Computed values

Within r2SCAN meta-GGA, Ni2ZrTe3 (space group C2/m) is found to have a magnetic moment of 0.00 μ_B/atom.
Within r2SCAN+rVV10, Tl3CeAc2Se6 (space group C2/m) is found to have a magnetic moment of 0.08 μ_B/atom.
GaAuV$_2$ (space group P4/mmm, #123) was studied in r2SCAN meta-GGA, where its magnetic moment equals 0.00 μ_B/atom.
Within r2SCAN+rVV10, Ce$_2$LaI$_6$ (space group P$\bar{1}$, #2) is found to have a magnetic moment of 0.33 μ_B/atom.
Within r2SCAN+U, Ce$_2$CsCl$_6$ (space group P$\bar{3}$1m, #162) is found to have a magnetic moment of 0.33 μ_B/atom.
CeZnGeO (space group P4/nmm) was studied in r2SCAN meta-GGA, where its magnetic moment equals 0.00 μ_B/atom.
FeZrSi (space group Pnma, #62) was studied in r2SCAN meta-GGA, where its magnetic moment equals 0.67 μ_B/atom.
TlIn2PaSe4 (space group P2/m) was studied in r2SCAN+rVV10, where its magnetic moment equals 0.10 μ_B/atom.
SnCo$_2$TlCl$_8$ (space group R$\bar{3}$, #148) was studied in r2SCAN+U+rVV10, where its magnetic moment equals 0.00 μ_B/atom.
Within r2SCAN meta-GGA, Hf6MnCo5 (space group Cmmm) is found to have a magnetic moment of 0.35 μ_B/atom.
Within r2SCAN meta-GGA, Pt$_{12}$Ni$_3$Mn (space group P4/mmm, #123) is found to have a magnetic moment of 0.00 μ_B/atom.
Cu$_4$Ca$_3$Ra$_2$Tl$_2$O$_{12}$ (space group I4/mmm, #139) was studied in r2SCAN+U, where its magnetic moment equals 0.00 μ_B/atom.
Within r2SCAN+U, Co2As2O7 (space group P-1) is found to have a magnetic moment of 0.00 μ_B/atom.
Within r2SCAN+rVV10, ordered K$_{1.5}$Li$_{0.5}$NpTe$_3$ (space group C2/m, #12) is found to have a magnetic moment of 0.00 μ_B/atom.
Within r2SCAN+U+rVV10, Co$_2$AgK$_3$Cl$_8$ (space group P$\bar{3}$m1, #164) is found to have a magnetic moment of 0.00 μ_B/atom.
Ni$_9$MgY$_2$ (space group R3m, #160) was studied in r2SCAN meta-GGA, where its magnetic moment equals 0.21 μ_B/atom.